compound, symmetry, theory, formation energy [eV/atom]
F4KTlZn, I4mm, DFT (r2SCAN), -2.5
IrO6Pd2, Pnnm, DFT (r2SCAN), -0.6
Ag5Ga2La, Immm, DFT (r2SCAN), -0.2
C16H10ClN3O2Zn, P21/m, r²SCAN+rVV10, -0.2
Mn3TeO8, C2/m, r²SCAN+U+rVV10, -1.7
ordered Hf0.5Ti0.5Sb0.5P0.5, P-6m2, DFT (r2SCAN), -1.1
InPd2Pt, P4/mmm, DFT (r2SCAN), -0.5
Tl3PaU3S8, R-3m, r²SCAN+rVV10, -1.4
AuSrZn, P-6m2, DFT (r2SCAN), -0.6
Ga2Ir2Li2TiZn, P-4m2, DFT (r2SCAN), -0.6
Ba4LaNb3O15Ti, P3m1, DFT (r2SCAN), -3.3
Ag2CuPt5, I4/mmm, DFT (r2SCAN), -0.1
Ag2Ga9La3, Immm, DFT (r2SCAN), -0.6
BaSr8, I4/mmm, DFT (r2SCAN), 0.0
GaSeZr, P4/nmm, DFT (r2SCAN), -1.1
Cu3SbTe4, I-42m, r²SCAN+rVV10, -0.1